Computed values

transition-state theory on HSE06-D3(BJ)//r²SCAN+rVV10 predicts that the reaction SiHCl2* → SiHCl* + Cl* (decomposition of an adsorbed fragment; the group's Cl moves to a surface Ge atom that is bonded to its site, and its Si atom bonds to a surface Ge atom that is bonded to its site) at neighbouring atoms of two dimers in one row (Ge-SiHCl2 and Ge-H) on otherwise adsorbate-free Ge(001)-(2×1) (cell cross-section 2.56 nm² parallel to the surface) (remark: r2SCAN+rVV10 missed its lab check on barriers; a state with two lone dangling bonds may have a lower, spin-polarized form; the reference surface relaxed to a lower form) has a log10 of the rate coefficient for crossing the barrier, in s⁻¹, at 300 °C of 4.5, a log10 of the rate coefficient for crossing the barrier, in s⁻¹, at 400 °C of 5.7 and a log10 of the rate coefficient for crossing the barrier, in s⁻¹, at 500 °C of 6.6.

HSE06 on r²SCAN geometries gives a Zn atom (bonded to 5 O at 1.96 to 2.33 Å) in amorphous phase of In-Ga-Zn-O with 1:2:1 cation stoichiometry (quenched structure 6, no defects) (remark: such values missed their lab check; a learned potential made the glass) a ⁶⁷Zn NMR quadrupolar coupling parameter C_Q of 10.0 MHz.

HSE06 on r²SCAN geometries predicts that an O atom (bonded to 2 In and 1 Ga at 1.80 to 2.29 Å) in a-InGaO (In:Ga = 1:2) (quenched structure 6, no defects) (remark: such values missed their lab check; a learned potential made the glass) has a C_Q (e²qQ/h) of ¹⁷O of -4.47 MHz.

r²SCAN on r²SCAN+rVV10 geometries predicts that the reaction P=O + H2 → P(H)-OH of one molecule with one P=O bond in Si32P4O74 supercell representing PSG with Si/P = 8 (for one 1.45 Å bond taken as typical, with the attacked P fourfold coordinated by O at 1.45, 1.57, 1.57 and 1.58 Å and the doubly bonded O 1-fold coordinated by P) (remark: not checked against measurements; the glass is a bond-switching model) has an insertion energy of the intact molecule from the gas phase to a site beside the bond in the empty glass of -0.03 eV.

DFT-HSE06 gives Ga-site Rh in GaN (charge -1, spin 3/2, about C3v symmetry, nucleus: N with 3 Ga at 1.90 Å and 1 Rh at 2.13 Å, 2.13 Å from the atom with the most spin, mean of 4 alike) an isotropic part of the nitrogen-14 hyperfine tensor of 8.03 MHz, a nitrogen-14 anisotropic hyperfine parameter (A∥ − a)/2 of 1.71 MHz, an e²Qq/h (¹⁴N) of -0.53 MHz, a η_EFG of 0.14, a Voronoi spin population of the atom of 0.161 electrons and a s contribution to the site's PAW-sphere spin magnetisation of 0.009 electrons.

DD-RSH-CAM predicts that an interstitial F atom in Al3InAs4 in P-43m, #215 (atomically ordered alloy) (remark: a lower state may be missing; this method missed its lab check) has a most positive stable charge of 1 e and a minimum stable charge q_min of -1 e.

HSE06 ΔSCF on r²SCAN geometries gives a pair made of an interstitial H atom and O-site Cl in Cu2O in Pn-3m, #224 (charge -2, atom: Cu with 1 H at 1.76 Å, 1 O at 2.04 Å and 4 Cu at 2.45 to 2.64 Å, 1.4 Å from the defect) (remark: such values missed their lab check, which had only other elements) a Cu 2p core-level shift relative to the perfect crystal of -0.99 eV.

rev-vdW-DF2 predicts that H loss from cyclo[C(CH2CH3)CH2CH2CH2CH2]* to the surface, giving cyclo[C(CH2CH3)CH2CH2CH2CH]* + H*, on Rh(100) has a C–H distance in the transition state, breaking bond of 1.45 Å, an imaginary frequency of the transition state (magnitude, rigid slab) of 403 cm⁻¹, a q_Bader(ads) at the TS of 0.03 e and a ZPVE correction to the forward barrier height of -0.10 eV.

r²SCAN ΔSCF on r²SCAN+rVV10 geometries predicts that a surface O atom (bonded to 3 Zn, and to Ga of the adsorbate; 0.1 Å above the adsorbate-free surface's top heavy atom; one of 2 alike) beside the adsorbed product of the step GaMe3 → GaMe2* + Me* on bare wurtzite ZnO(10-10) (coverage 0.75 per nm²) (remark: its lab check passed, but had no case like this; the product may have lower forms) has an O 1s binding energy (referenced to the vacuum level of the adsorbate-free surface, calibrated to one measured line) of 535.26 eV, an O 1s binding energy shift relative to the substrate peak of -0.21 eV, an initial-state component of the O 1s binding energy shift with respect to the substrate line of -0.26 eV and a final-state relaxation term in BE(O 1s) − BE(substrate O 1s) of 0.05 eV.

DFT-HSE06 gives N on O's site next to Nb on Zr's site in monoclinic ZrO2 in P21/c (charge -1, spin 1/2, on the O site with 4 Zr at a mean 2.21 Å, about C1 symmetry, nucleus: Zr with 6 O at 2.07 to 2.31 Å and 1 N at 2.19 Å, 3.34 Å from the atom with the most spin) (remark: hardly checked against measurements for such a metal; the isotropic part lacks core polarization) a ⁹¹Zr anisotropic hyperfine coupling constant b (A∥ = a + 2b) of -0.96 MHz.

harmonic transition-state theory on rev-vdW-DF2 gives the reaction Ir(cod)(Cp)* → Ir(cyclo[CCHCHCHCH])(cod)* + H* on Ir(211) precovered with 5.5 H per nm² (1.82 nm² cell, cod: 1,5-cyclooctadiene) (remark: this method missed its lab check on clean surfaces' barriers; an adsorbate's ring lies on the surface, and has nearly left its metal; the barrier may be far too high, as the path may not begin at the reactant's lowest pose; may be too fast, as any rise to the separated fragments isn't counted) a log₁₀ of the forward rate constant kf (s⁻¹) at 200 °C of 9.6, a log₁₀ of the forward rate constant kf (s⁻¹) at 300 °C of 10.1 and a log₁₀ of the forward rate constant kf (s⁻¹) at 400 °C of 10.5.

DFT (LDA) predicts that t-phase ZrO2 (P42/nmc) with 12.5% Gd (cation-site basis) and 3.12% compensating O vacancies (O-site basis) (coherent with the (001) plane of the polar phase at +2% biaxial strain, in its own most stable orientation, one SQS supercell (Zr28Gd4O62)) (remark: not checked against measurements; the tetragonal cell is distorted, and is tetragonal only on average) has a pseudocubic lattice parameter, shortest axis of 5.055 Å, an intermediate edge length of the pseudocubic cell of 5.166 Å and a longest edge of the pseudocubic cell of 5.333 Å.

harmonic transition-state theory on RPBE//rev-vdW-DF2 predicts that the reaction Si(CH3)3* → Si(CH3)2* + CH3* on Al/Cu-terminated η2-CuAl(001) (axes b < c < a) has a log₁₀ of the forward rate constant kf (s⁻¹) at 200 °C of 2.3, a log₁₀ of the forward rate constant kf (s⁻¹) at 300 °C of 4.1, a log₁₀ of the forward rate constant kf (s⁻¹) at 400 °C of 5.4 and a base-10 logarithm of the per-site reverse rate constant in s⁻¹ at 300 °C and unit coverages of 3.1.

RPBE//rev-vdW-DF2 predicts that RhCl(CO)2 on the Al/Rh-terminated (110) surface of RhAl at an initial CH3CH(CH2)CH3 coverage of 3.0 nm⁻² (1.01 nm² of surface per periodic cell) (remark: the same calculation in rev-vdW-DF2 missed its lab check on clean surfaces) has an Ead (negative = bound) of -0.83 eV.

PBEsol + defect scattering theory gives interstitial C next to a vacancy of Si in PdSi in Pnma (remark: not checked against measurements; another form may be the real one; only metastable, as the same atoms are lower as a pair) an isotropic average of the dilute-limit defect resistivity per at.% of 34.5 μΩ cm per at.%.

RPBE//rev-vdW-DF2 predicts that the reaction SiI3CH3* → CH3* + SiI3* on Si-terminated Mo5Si3(110) (remark: only an estimate, as no saddle converged; the reactant is unbound in this method, so this means little) has a transition-state energy relative to the adsorbed reactant of 0.90 eV.

DFT-HSE06 predicts that an O vacancy with added NH near the interface of amorphous ZrO2 on amorphous Al2O3 (0.1 Å into the amorphous Al2O3 from interface 1) (remark: one site in one model) has a total spin magnetic moment (q = 0) of 0.00 Bohr magnetons.

r²SCAN+rVV10 predicts that one Si atom on free-standing graphene with a six-atom hole (one ring) whose 6 rim atoms each carry one F (at a site where it displaces an atom of the sheet) (remark: bonds of the sheet break open) has a distance from the midplane of the sheet of 0.01 Å, a lateral separation from the defect centre of 1.35 Å, a minimum interatomic distance d_min between guest silicon and the sheet's fluorine of 1.60 Å and a minimum interatomic distance d_min between guest silicon and the sheet's carbon of 1.84 Å.

PW6B95-D3(BJ)//ωB97X-D3(BJ) gives the gas-phase protolysis Al(CH3CH(CH3)O)(CH3)2 + CH3SH → Al(CH3S)(CH3)2 + CH3CH(CH3)OH an enthalpy change from reactants to products at 298 K of 31.6 kJ/mol.

r²SCAN+rVV10 predicts that Sr single atom + 2 V_Se2 (adjacent columns) in free-standing 1H-MoSe2 monolayer (transition-state structure for through-plane migration across the sheet) has a deformation energy of the sheet of 1.08 eV.

DFT-HSE06 predicts that a pair made of N-site C and B on the N site in hexagonal BN (at the measured lattice, charge 0, spin 1/2, about C1 symmetry, nucleus: B with 2 N at 1.45 to 1.48 Å and 1 C at 1.61 Å, 3.36 Å from the atom with the most spin) (remark: in a test radical the isotropic part was over 25% off the all-electron value) has an isotropic component of the boron-11 hyperfine interaction of 31.3 MHz and a ¹¹B anisotropic hyperfine constant b (A∥ = a + 2b) of 3.71 MHz.

DFT-PBEsol gives a superlattice of alternating (110) layers of perovskite BaTiO3 and BaSnO3 (3 and 1 cation planes in turn, stress-free, space group Pmm2, pseudocubic axes a ≤ b) (remark: not checked against measurements) an a-axis length of 3.992 Å, a b-axis length of 3.992 Å, a length of lattice vector c of 4.091 Å, a volume per formula unit of 65.18 Å^3 and an average bond angle at the anions bridging octahedra of 175.1 deg.

r²SCAN+rVV10 gives one N2 molecule on free-standing graphene with a divacancy (in the physisorbed state) (remark: the molecule can also react with the sheet) a max. atomic displacement (sheet) of 0.01 Å and a magnetic moment from the integrated net spin density of 0.00 Bohr magnetons.

r²SCAN+rVV10 gives the Pd(111) surface carrying 11.4 adsorbed bromine atoms per nm², with no termination before adsorption (simulation cell with a 0.79 nm² cross-section parallel to the surface) (remark: a rebuilt layer, which a real surface needn't reach; its electronic state is in doubt; r2SCAN+rVV10's magnetism here may be an artefact) a broken back-bond count per simulation cell of 16.